We ran r²SCAN+U+rVV10 on CuMoO6Te [P2_12_12] and found that its Cu 3d orbital occupancy per atom is 9.2, its VBM-referenced center of mass of the occupied Cu 3d partial DOS is -3.28 eV, its Mo 4d orbital occupancy per atom is 3.4, its VBM-referenced center of mass of the occupied Mo 4d partial DOS is -4.40 eV, its Te 5s orbital occupancy per atom is 1.4 and its VBM-referenced center of mass of the occupied Te 5s partial DOS is -8.04 eV.

When CoGa4LaRh2 [R-3m] is calculated with DFT-r2SCAN, the La 5d orbital occupancy per atom is 2.1, the band center ε_5d − EF of occupied La states is -1.91 eV, the La 4f orbital occupancy per atom is 0.1, the band center ε_4f − EF of occupied La states is -1.46 eV, the Co 3d orbital occupancy per atom is 7.9 and the band center ε_3d − EF of occupied Co states is -1.80 eV.